{"compound": "InGaZnO₄ (amorphous, low density, 4.75 g/cm³)", "system": "O atom (bonded to 1 In and 3 Zn; 2.89 Å from the defect) at interstitial H (charge -1; as a hydroxyl; nearest metals Zn at 2.4 Å, Zn at 2.4 Å, Zn at 2.5 Å, Zn at 2.5 Å and Ga at 2.6 Å)", "method": "r2SCAN meta-GGA", "remark": "not checked against measurements; a learned potential made the glass; it may ionize in a larger cell; metals trap two of the electrons, and in HSE06 such forms are almost never as stable as charge +1; without the cell's charged background, about 0.2 eV higher per unit of positive charge; with the core hole its sign may differ", "initial-state contribution to the O 1s binding energy shift from the average over O atoms in the defect-free film [eV]": 0.07, "initial-state O 1s core-level binding energy shift relative to the same atom in the defect-free structure [eV]": -0.04}